Calculated properties

[transition-state theory on optB88-vdW//r2SCAN+rVV10] amorphous HfO2 with 6.7×10¹⁴ OH/cm², tetrakis(dimethylamido)hafnium adsorbed on a full inhibitor layer of 1,2,4-triazole (bound by triazole + OH* → C2H2N3* + H2O; 4.2 per nm²), less one molecule per cell,, 1.19 nm² slab cell, gas phase at 10 Pa (remark: not checked against measurements; one patch of a glass that a learned potential made; with estimated vibrations): log10 of the equilibrium fractional coverage by the intact molecule, ignoring reactions (250 °C) = -8.2
[transition-state theory on optB88-vdW//r2SCAN+rVV10] TiN(111) with a full O overlayer on the next-layer N sites, a third of it H-terminated, carrying O-MoO2Br* from MoO2Br2 + O-H* → O-MoO2Br* + HBr, reaction MoO2Br* + H2 → MoHOBr(OH)*, 0.93 nm² slab cell, gas phase at 10 Pa (remark: not checked against measurements; a higher saddle may lie on the way; other bonds change too; the product can fall back, so it assumes a further step that takes 1 s; the reference surface relaxed to a lower form): log10 of the net rate per site in s⁻¹, ignoring competing reactions (150 °C) = -14.9, log10 of the net rate per site in s⁻¹, ignoring competing reactions (250 °C) = -14.1, log10 of the net rate per site in s⁻¹, ignoring competing reactions (350 °C) = -13.6, log10 of the net rate per site in s⁻¹, ignoring competing reactions (450 °C) = -13.2